First-principles data

* single Nb atom on freestanding pristine monolayer 1T-SnS2, at its deepest site: r2SCAN+rVV10 out-of-plane distance from the centre plane of the sheet 0.35 Å, q_Bader(Nb) 1.86 e, Hirshfeld atomic spin moment, Nb 0.50 μ_B, M_tot 1 μ_B, shortest Nb–S distance d_min 2.37 Å
* Ti adatom on free-standing 1L 1H-TaS2 with one V_Ta point defect, where it lands: rev-vdW-DF2 (remark: the same calculation in r2SCAN+rVV10 missed its lab check) out-of-plane distance from the centre plane of the sheet 0.00 Å
* one Ti atom on free-standing monolayer 1H-MoTe2 with one Mo vacancy, at its deepest site: r2SCAN+rVV10 out-of-plane distance from the centre plane of the sheet 0.00 Å, q_Bader(Ti) 1.42 e, Hirshfeld atomic spin moment, Ti 0.21 μ_B, M_tot 2 μ_B, shortest Ti–Te distance d_min 2.73 Å
* one Nb atom on free-standing pristine monolayer GaSe, at the transition state for passing through: r2SCAN+rVV10 (remark: the top is a crossing of two electronic states; the highest hop lies on one face, not in the crossing) out-of-plane distance from the centre plane of the sheet 3.86 Å, q_Bader(Nb) 0.61 e, Hirshfeld atomic spin moment, Nb 3.48 μ_B, M_tot 5 μ_B, shortest Nb–Se distance d_min 2.58 Å, shortest Nb–Ga distance d_min 2.68 Å
* 1T-HfSe2 monolayer, free-standing, with adjacent upper-face and lower-face Se vacancies at minimum separation and one V atom, at the transition state for passing through: r2SCAN+rVV10 (remark: the top is a crossing of two electronic states) out-of-plane distance from the centre plane of the sheet 0.03 Å, q_Bader(V) 0.61 e, shortest V–Se distance d_min 2.66 Å, shortest V–Hf distance d_min 2.81 Å, structural deformation energy of the sheet 0.67 eV
* one Ar atom on free-standing graphene with a six-atom hole (one ring), in its physisorption well: r2SCAN+rVV10 out-of-plane distance from the sheet's midplane 2.27 Å, in-plane radial distance r from the defect center 0.03 Å, q_Bader(Ar) -0.01 e, shortest distance between the guest Ar and the C atoms of the sheet 3.68 Å, maximum displacement magnitude u_max among sheet atoms 0.01 Å, net spin magnetisation 0.00 μ_B
* single Pd atom on freestanding graphene with a double vacancy, at the transition state for passing through: r2SCAN+rVV10 out-of-plane distance from the centre plane of the sheet 0.00 Å, q_Bader(Pd) 0.56 e, Hirshfeld atomic spin moment, Pd 0.00 μ_B, M_tot 0 μ_B, shortest Pd–C distance d_min 1.95 Å, structural deformation energy of the sheet 3.36 eV
* one Mn atom on suspended single-layer 1H-WS2 with two adjacent S2 double vacancies, each an empty column, at the transition state for passing through: r2SCAN+rVV10 out-of-plane distance from the centre plane of the sheet 0.00 Å, q_Bader(Mn) 0.11 e, Hirshfeld atomic spin moment, Mn 2.00 μ_B, M_tot 1 μ_B, shortest Mn–W distance d_min 2.16 Å, shortest Mn–S distance d_min 2.48 Å
* single Re adatom on a free-standing pristine GaS monolayer, at its deepest site: r2SCAN+rVV10 out-of-plane distance from the centre plane of the sheet 0.00 Å, q_Bader(Re) -0.40 e, Hirshfeld atomic spin moment, Re 0.59 μ_B, M_tot 1 μ_B, shortest Re–Ga distance d_min 2.48 Å, shortest Re–S distance d_min 2.66 Å
* Sr single atom + V_S(top) + V_S(bottom), same column, in free-standing 1H-MoS2 monolayer, at the transition state for passing through: r2SCAN+rVV10 out-of-plane distance from the centre plane of the sheet 0.00 Å, q_Bader(Sr) 1.10 e, Hirshfeld atomic spin moment, Sr 0.00 μ_B, M_tot 0 μ_B, shortest Sr–Mo distance d_min 2.52 Å, shortest Sr–S distance d_min 3.08 Å
* one Fe atom on free-standing graphene with a trivacancy, where it lands: r2SCAN+rVV10 (remark: this method missed its lab check) out-of-plane distance from the centre plane of the sheet 0.00 Å
* one Mn atom on a perfect, vacancy-free 1H-MoSe2 ML sheet (freestanding), where it lands: r2SCAN+rVV10 (remark: this method missed its lab check) out-of-plane distance from the centre plane of the sheet 3.34 Å
* one Ti atom on free-standing monolayer h-BN with a single B vacancy, at 4% biaxial tension, at the transition state for passing through: r2SCAN+rVV10 out-of-plane distance from the centre plane of the sheet 0.00 Å, q_Bader(Ti) 1.68 e, Hirshfeld atomic spin moment, Ti 0.91 μ_B, M_tot 1 μ_B, shortest Ti–N distance d_min 1.83 Å, structural deformation energy of the sheet 0.51 eV
* W adatom on freestanding pristine h-BN monolayer, biaxially stretched by 2%, at the transition state for passing through: r2SCAN+rVV10 (remark: the top is a crossing of two electronic states) out-of-plane distance from the centre plane of the sheet 1.04 Å, q_Bader(W) 1.10 e, Hirshfeld atomic spin moment, W 1.17 μ_B, M_tot 2 μ_B, shortest W–N distance d_min 1.93 Å, shortest W–B distance d_min 2.00 Å
* Al adatom on porous free-standing graphene lacking one six-atom ring, with 6 in-plane N atoms taking the place of the rim atoms, where it lands: r2SCAN+rVV10 (remark: this method missed its lab check) out-of-plane distance from the centre plane of the sheet 0.00 Å
* Zn single atom on freestanding 1H-MoS2 (monolayer) with a 21.8° tilt grain boundary of 5-7 dislocation cores and Mo-Mo bonds, at the transition state for passing through: r2SCAN+rVV10 out-of-plane distance from the centre plane of the sheet 0.00 Å, q_Bader(Zn) 0.25 e, shortest Zn–S distance d_min 2.33 Å, shortest Zn–Mo distance d_min 2.41 Å, structural deformation energy of the sheet 1.18 eV
* one B atom on free-standing pristine hexagonal bilayer SiO2, at the transition state for passing through: r2SCAN+rVV10 out-of-plane distance from the sheet's midplane 1.28 Å, q_Bader(B) -0.03 e, magnetic moment in the PAW sphere of B 0.43 μB, shortest distance between the guest B and the O atoms of the sheet 2.66 Å, shortest distance between the guest B and the Si atoms of the sheet 2.97 Å, maximum displacement magnitude u_max among sheet atoms 0.08 Å
* one W atom on a perfect, vacancy-free 1H-WSe2 ML sheet (freestanding), at the transition state for passing through: r2SCAN+rVV10 out-of-plane distance from the centre plane of the sheet 2.39 Å, q_Bader(W) 0.68 e, Hirshfeld atomic spin moment, W 1.24 μ_B, M_tot 2 μ_B, shortest W–Se distance d_min 2.34 Å, nearest-neighbor W-W distance 2.51 Å
* one V atom on free-standing monolayer h-BN with a single B vacancy whose 3 rim atoms are replaced by O, at the transition state for passing through: r2SCAN+rVV10 out-of-plane distance from the centre plane of the sheet 1.53 Å, q_Bader(V) 0.82 e, Hirshfeld atomic spin moment, V 3.55 μ_B, M_tot 3 μ_B, shortest V–O distance d_min 1.90 Å, structural deformation energy of the sheet 4.93 eV
* one In atom on free-standing monolayer h-BN with a six-atom hole (one ring) whose 6 rim atoms each carry one H, at the transition state for passing through: r2SCAN+rVV10 out-of-plane distance from the centre plane of the sheet 0.10 Å, q_Bader(In) 0.30 e, Hirshfeld atomic spin moment, In 0.51 μ_B, M_tot 1 μ_B, shortest In–H distance d_min 2.13 Å, shortest In–B distance d_min 2.62 Å
* one Zr atom on freestanding single-layer h-BN with an isolated B monovacancy, where it lands: r2SCAN+rVV10 (remark: this method missed its lab check) out-of-plane distance from the centre plane of the sheet 1.42 Å
* one Na atom on free-standing monolayer h-BN with a single B vacancy, at 2% biaxial tension, where it lands: r2SCAN+rVV10 (remark: this method missed its lab check) out-of-plane distance from the centre plane of the sheet 1.77 Å
* Ti adatom on a free-standing graphene sheet with a C monovacancy edged by 3 N dopants, one on each rim site, at the transition state for passing through: r2SCAN+rVV10 out-of-plane distance from the centre plane of the sheet 0.00 Å, q_Bader(Ti) 1.71 e, Hirshfeld atomic spin moment, Ti 0.61 μ_B, M_tot 1 μ_B, shortest Ti–N distance d_min 1.82 Å, shortest Ti–C distance d_min 2.35 Å
* one Pd atom on free-standing pristine monolayer 1H-TaS2, where it lands: rev-vdW-DF2 (remark: the same calculation in r2SCAN+rVV10 missed its lab check) out-of-plane distance from the centre plane of the sheet 2.82 Å